Simulation summary

Ga3AlN4 (Pm) by DFT-r2SCAN => density 5.45 g/cm³, energy above competing phases 4 meV/atom, cohesive energy 4.80 eV/atom